DFT results

DFT (r2SCAN) run on U2ReSi3 (P63/mmc) finished: avg. Im ε_inter for λ from 800 to 2500 nm = 41
DFT (r2SCAN) run on rhombohedral Ir₃Ta₂Mg₂ (R3̄m) finished: avg. Im ε_inter for λ from 800 to 2500 nm = 19
DFT (r2SCAN) run on tetragonal Fe₂U₃C₅ (I4/mmm) finished: avg. Im ε_inter for λ from 800 to 2500 nm = 27
r²SCAN+rVV10 run on Sr2NiCuSb2 (P-6m2) finished: avg. Im ε_inter for λ from 800 to 2500 nm = 11
DFT (r2SCAN) run on fluorite-type TbH₂ finished: avg. Im ε_inter for λ from 800 to 2500 nm = 0.00
DFT (r2SCAN) run on orthorhombic AuSc₄GeC (Cmcm) finished: avg. Im ε_inter for λ from 800 to 2500 nm = 19
DFT (r2SCAN) run on tetragonal Au₄CuMg₂ (I4/mmm) finished: avg. Im ε_inter for λ from 800 to 2500 nm = 50
DFT (r2SCAN) run on Y2PtAuGa4 (Amm2) finished: avg. Im ε_inter for λ from 800 to 2500 nm = 27
DFT (r2SCAN) run on Th2Cu4GaSi3 (P-4m2) finished: avg. Im ε_inter for λ from 800 to 2500 nm = 30
DFT (r2SCAN) run on tetragonal SnAlPd₅ (P4/mmm) finished: avg. Im ε_inter for λ from 800 to 2500 nm = 34
r²SCAN+rVV10 run on orthorhombic AgBa₂Se₃ (Cmcm) finished: avg. Im ε_inter for λ from 800 to 2500 nm = 8.7
r²SCAN+rVV10 run on CaAu2BiSb (P21/m) finished: avg. Im ε_inter for λ from 800 to 2500 nm = 32